| Compound | Symmetry | Case | Theory | Result |
|---|---|---|---|---|
| tellurium dioxide (TeO₂) | P2₁2₁2₁ | (100)-oriented surface | r2SCAN+rVV10 | surface formation energy 0.6 J m⁻² |
| Cl1 Lu1 O4 W1 | P1̄ | - | r2SCAN meta-GGA | r2SCAN electronic dielectric constant 3.46 |
| HgCdGeS4 | I-4 | - | HSE06+D3 | E_f -0.5 eV/atom |
| C2 Hf1 Nb2 | R3̄m | - | r2SCAN meta-GGA | net spin moment 0.0 μ_B/atom |